Simulation summary

compound & symmetry & case & functional & remark & result \\
\hline
In$_3$GaP$_2$As$_2$ & P-4m2, No. 115 & neutral antisite Ga on the As sublattice ($\mathrm{Ga_{As}}$) (site 3 of 3), 32-atom simulation cell & r2SCAN+D3(BJ)-ATM & doubtful: the moment doesn't fit the electron count, so bands are partly filled on this k-mesh & net spin magnetization integrated over the cell 1 Bohr magnetons; maximum local spin moment 0.184 Bohr magnetons \\
Sr$_3$TiO$_5$ & I4/mcm, No. 140 & substitutional Rb impurity at the Sr site ($\mathrm{Rb_{Sr}}$) (10-fold site), 1/12 substitution & DD-r2SCANH & - & net spin magnetization integrated over the cell 1 Bohr magnetons; maximum local spin moment 0.427 Bohr magnetons \\
monoclinic In$_2$Ge$_2$O$_7$ & - & substitutional Be impurity at the In site ($\mathrm{Be_{In}}$), 1/6 substitution & r²SCAN & - & net spin magnetization integrated over the cell 1 Bohr magnetons; maximum local spin moment 0.152 Bohr magnetons \\
ScInN$_2$ & C2/c, No. 15 & neutral N interstitial ($\mathrm{N_{i}}$), 32-atom simulation cell & r2SCAN+D3(BJ)-ATM & - & net spin magnetization integrated over the cell 1 Bohr magnetons; maximum local spin moment 0.195 Bohr magnetons \\
B20 RuSi & - & substitutional Fe impurity at the Si site ($\mathrm{Fe_{Si}}$), 1/16 substitution & GGA-PBEsol & doubtful: the moment doesn't fit the electron count, so bands are partly filled on this k-mesh & net spin magnetization integrated over the cell 3.76 Bohr magnetons; maximum local spin moment 2.761 Bohr magnetons \\
PrBi$_2$O$_4$Br & P4/mmm, No. 123 & neutral O interstitial ($\mathrm{O_{i}}$), 32-atom simulation cell & r²SCAN & doubtful & net spin magnetization integrated over the cell 7.464 Bohr magnetons \\
PdSnS$_4$ & C2/m, No. 12 & substitutional Br impurity at the S site ($\mathrm{Br_{S}}$) (next to 1 Pd and 2 Sn), 1/36 substitution & rVV10 & - & net spin magnetization integrated over the cell 1 Bohr magnetons; maximum local spin moment 0.331 Bohr magnetons \\
Cs2NpBr6 & Fm-3m & K substituting for Cs, 1 in 8 & AM05+U+SOC & doubtful: the moment doesn't fit the electron count, so bands are partly filled on this k-mesh & net spin magnetization integrated over the cell 10.32 Bohr magnetons; maximum local spin moment 2.841 Bohr magnetons; largest absolute orbital contribution to an atom's magnetic moment 3.938 Bohr magnetons \\
In$_8$PAs$_7$ & Cm, No. 8 & substitutional Fe impurity at the In site ($\mathrm{Fe_{In}}$) (site 5 of 8), 1/16 substitution & r²SCAN & - & net spin magnetization integrated over the cell 5 Bohr magnetons; maximum local spin moment 3.661 Bohr magnetons \\
demicheleite-(Cl) (BiSCl) & - & substitutional Mg impurity at the Bi site ($\mathrm{Mg_{Bi}}$), Mg doping level: 25% & SCAN+rVV10 & - & net spin magnetization integrated over the cell 1 Bohr magnetons; maximum local spin moment 0.410 Bohr magnetons \\
ZnWO4 & P2/c & H substituting for O (3-fold site), 1 in 16 & LDA & - & net spin magnetization integrated over the cell 0.979 Bohr magnetons; maximum local spin moment 0.577 Bohr magnetons \\
K$_3$Ta$_2$BiO$_9$ & P-3m1, No. 164 & substitutional Zr impurity at the Ta site ($\mathrm{Zr_{Ta}}$), 1/4 substitution & LAK & doubtful & net spin magnetization integrated over the cell 0.967 Bohr magnetons \\